DFT results

## HfFe6Ge6 (P6/mmm), (11-20) surface
r2SCAN results
work function: 4.13 eV

## Sc5MgIn3 (P63/mcm), wavelength: 633, thickness: 10
PBEsol, for the best-conducting or the mean polarisation results
remark: above a zero of ε1 at 0.73 eV that is too damped to count
energy of the lowest plasmon for the best-conducting or the mean polarisation: 12.57 eV

## GaAlO<sub>3</sub> (R32, #155)
r2SCAN results
lattice thermal conductivity in its best direction at 300 K by the Boltzmann equation in r2SCAN: 15.73 W/(m K)
rise in the lattice thermal conductivity in r2SCAN at 300 K with one isotope of each element: 0.72 %

## Sc<sub>2</sub>SiSe (Cmcm, #63)
isotropic Eliashberg theory in r²SCAN results
superconducting temperature by isotropic Eliashberg theory in r2SCAN, with any correction for spin-orbit coupling: 0.0 K

## BaSr<sub>2</sub>O<sub>3</sub> (P-3m1, #164)
PBE0, of the electrons alone, at long wavelengths results
birefringence: 0.002
refractive index: 1.866

## Mn<sub>5</sub>Cr<sub>4</sub>O<sub>12</sub> (P-1, #2)
r²SCAN+U results
remark: the magnetic order is undecided
largest atomic moment: 3.99 μB
magnetisation: 0.20 T
lead of parallel spins over the best other order: -23 meV per magnetic atom

## HfNF (P2<sub>1</sub>/c, #14)
r2SCAN results
mean linear thermal expansion at 300 K in the full quasi-harmonic approximation by r2SCAN: 8.1 10⁻⁶/K
share of the positive part of the expansion at 300 K that modes with a negative Grüneisen parameter cancel, by r2SCAN: 2 %
lowest thermal expansion in any direction at 300 K by r2SCAN: -15.2 10⁻⁶/K
highest thermal expansion in any direction at 300 K by r2SCAN: 29.3 10⁻⁶/K

## MgGeAs2 (I-42d)
HSE06 with spin-orbit coupling results
density-of-states mass of the n side's electrons: 0.18 mₑ
calculated excess of its least direct gap over that gap: 0.00 eV

## (21-31) Zr<sub>9</sub>Re<sub>4</sub>P surface (P6<sub>3</sub>/mmc, #194)
r2SCAN results
surface energy: 2.16 J/m²

## Ba<sub>5</sub>Nb<sub>2</sub>O<sub>10</sub> (Cmc2<sub>1</sub>, #36)
r²SCANh results
calculated least direct gap: 4.06 eV
calculated band gap with spin-orbit coupling: 4.01 eV
density: 5.91 g/cm³
energy above competing phases: 17 meV/atom

## Ca<sub>5</sub>Ga<sub>6</sub>O<sub>14</sub> (Cmc2<sub>1</sub>, #36)
HSE06 results
net magnetic moment: 0.00 μB per atom

## ordered SrSe<sub>0.75</sub>S<sub>0.25</sub> (R-3m, #166)
G0W0 with spin-orbit coupling results
calculated band gap: 3.91 eV